Formula	Space group	Case	Theory	Remark	Result
GaAlS3	Cmc21	-	r²SCAN+D3(BJ)	-	effective mass of electrons 0.46 m_e
HfTl<sub>2</sub>Se<sub>3</sub>	P2<sub>1</sub>/m, no. 11	2D sheet, 2-layer	DFT-r2SCAN	-	E<sub>vac</sub> − E<sub>CBM</sub> 3.15 eV
Sn<sub>2</sub>Au<sub>9</sub>Ca<sub>3</sub>	C2/m, no. 12	-	DFT-r2SCAN	-	unit-cell edge length a 14.21 Å; b lattice parameter 10.43 Å; lattice constant c 4.324 Å
calcium diantimonide	Fddd, no. 70	gallium incorporated on the antimony sublattice (GaSb) (next to 4 Ca and 8 Sb), on 1 of 16 sublattice sites	MACE-MPA-0 (machine-learned potential)	-	substitution energy 0.33 eV
Mn<sub>2</sub>Sc<sub>2</sub>O<sub>7</sub>	Fd-3m, no. 227	chromium incorporated on the manganese sublattice (CrMn), on 1 of 8 sublattice sites	r²SCANh	-	calculated largest E<sub>g</sub> near the Fermi energy 1.825 eV; calculated HOMO-LUMO energy gap ΔE<sub>HL</sub> 1.825 eV; net magnetic moment of the simulation cell (spin only) 23 μ_B; maximum local spin moment 2.735 μ_B
BiGaO<sub>4</sub>	Cmmm, no. 65	-	r²SCAN+rVV10	-	calculated band-gap energy 0.00 eV
SrCo2Ga2	-	(100) film, about 10 Å thick, with Al for the outermost Ga	DFT-PBEsol	-	mean nearest-neighbour distance 2.444 Å; height difference Δz between the highest and lowest atoms 9.249 Å; minimum distance d<sub>min</sub> from a substitution site to any atom in the rest of the slab 2.237 Å
ZrIBr2	Amm2	neutral Br vacancy (site 1 of 3), 32-atom cell, from the pure elements	r²SCAN+D3(BJ)	-	energy of formation 4.14 eV
CdMgSSe	P4/mmm, no. 123	zinc incorporated on the magnesium sublattice (ZnMg), on 1 of 8 sublattice sites	DFT-PBEsol	doubtful: the result may have an error that comes from the set-up or the analysis	average distance from the dopant site to its 6 nearest neighbors 2.769 Å
MnBaCO<sub>3</sub>F<sub>2</sub>	P6<sub>3</sub>/m, no. 176	nitrogen incorporated on the oxygen sublattice (NO), on 1 of 18 sublattice sites	DFT-r2SCAN	-	net magnetic moment of the simulation cell (spin only) 29 μ_B; maximum local spin moment 4.317 μ_B
SnNiTiS<sub>3</sub>	-	2D sheet	DFT-r2SCAN	-	average DOS within approximately ±0.4 eV of the Fermi level 0.316 states/eV per atom
ordered In<sub>1.5</sub>Ga<sub>1.5</sub>S<sub>4</sub>	Imm2, no. 44	neutral indium monovacancy (VIn) (4-fold site), 28-atom host supercell, chemical potentials taken from the elemental phases	DFT (LDA)	doubtful: it includes the strain energy of another functional's geometry	energy of formation 0.15 eV
Sc4Sb2AsTe	P2/m	Ti substituting for Sc (next to 2 As, 3 Sb and 1 Te), 1 in 16	SOGGA	doubtful: it includes the strain energy of another functional's geometry	substitution energy 1.48 eV
FeMoCr<sub>2</sub>Ta<sub>2</sub>	C2/m, no. 12	-	DFT-PBEsol	-	heat of formation -0.07 eV per atom
Na2TiO3	-	(001) film, about 8 Å thick, with K for the outermost Na	DFT-PBEsol	-	mean nearest-neighbour distance 1.977 Å; height difference Δz between the highest and lowest atoms 8.167 Å; minimum distance d<sub>min</sub> from a substitution site to any atom in the rest of the slab 2.522 Å
B<sub>4</sub>P<sub>2</sub>AsSb	Cm, no. 8	-	revTPSS	-	calculated largest E<sub>g</sub> near the Fermi energy 0.574 eV; calculated HOMO-LUMO energy gap ΔE<sub>HL</sub> 0.574 eV